Calculated properties

According to HSE06 hybrid DFT, Tl3AsO3 [R3m] has a hole Fermi surface complexity factor (HSE06) of 12.4, a m_h* in the lightest direction (HSE06) of 0.33 m₀, a m_h* in the heaviest direction (HSE06) of 5.21 m₀, a smallest HSE06 direct gap between the top two valence bands near the band edge of 0.98 eV, an assured N_v*K* for holes (HSE06) of 10.9 and an assured HSE06 hole DOS effective mass of 4.10 m₀.
At the HSE06 hybrid DFT level, Ag2Ga2Te3Se [C2] shows a hole Fermi surface complexity factor (HSE06) of 0.9, a m_h* in the lightest direction (HSE06) of 0.25 m₀, a m_h* in the heaviest direction (HSE06) of 0.59 m₀, a smallest HSE06 direct gap between the top two valence bands near the band edge of 0.12 eV, an assured N_v*K* for holes (HSE06) of 0.9 and an assured HSE06 hole DOS effective mass of 0.35 m₀.
According to HSE06 hybrid DFT, CdBeTe2 [I-42d] has a hole Fermi surface complexity factor (HSE06) of 1.2, a m_h* in the lightest direction (HSE06) of 0.45 m₀, a m_h* in the heaviest direction (HSE06) of 0.51 m₀, a smallest HSE06 direct gap between the top two valence bands near the band edge of 0.01 eV, an assured N_v*K* for holes (HSE06) of 1.2 and an assured HSE06 hole DOS effective mass of 0.54 m₀.
According to HSE06 hybrid DFT, Be2SeS [I-42d] has a hole Fermi surface complexity factor (HSE06) of 1.1, a m_h* in the lightest direction (HSE06) of 0.66 m₀, a m_h* in the heaviest direction (HSE06) of 0.73 m₀, a smallest HSE06 direct gap between the top two valence bands near the band edge of 0.03 eV, an assured N_v*K* for holes (HSE06) of 1.1 and an assured HSE06 hole DOS effective mass of 0.76 m₀.
At the HSE06 hybrid DFT level, BaMgSbCl [R-3m] shows a hole Fermi surface complexity factor (HSE06) of 2.5, a m_h* in the lightest direction (HSE06) of 0.39 m₀, a smallest HSE06 direct gap between the top two valence bands near the band edge of 0.23 eV, an assured N_v*K* for holes (HSE06) of 2.5 and an assured HSE06 hole DOS effective mass of 1.08 m₀.
According to HSE06 hybrid DFT, BaCdTe2 [I4/mcm] has a hole Fermi surface complexity factor (HSE06) of 0.9, a m_h* in the lightest direction (HSE06) of 0.42 m₀, a m_h* in the heaviest direction (HSE06) of 1.08 m₀, a smallest HSE06 direct gap between the top two valence bands near the band edge of 0.24 eV, an assured N_v*K* for holes (HSE06) of 0.9 and an assured HSE06 hole DOS effective mass of 0.49 m₀.
According to HSE06 hybrid DFT, CaMg2As2 [P-3m1] has a hole Fermi surface complexity factor (HSE06) of 1.2, a m_h* in the lightest direction (HSE06) of 0.20 m₀, a m_h* in the heaviest direction (HSE06) of 0.84 m₀, a smallest HSE06 direct gap between the top two valence bands near the band edge of 0.03 eV, an assured N_v*K* for holes (HSE06) of 1.2 and an assured HSE06 hole DOS effective mass of 0.45 m₀.
At the HSE06 hybrid DFT level, Al3AsS3 [Pmn21] shows a hole Fermi surface complexity factor (HSE06) of 4.3, a m_h* in the lightest direction (HSE06) of 0.16 m₀, a smallest HSE06 direct gap between the top two valence bands near the band edge of 0.33 eV, an assured N_v*K* for holes (HSE06) of 4.3 and an assured HSE06 hole DOS effective mass of 1.12 m₀.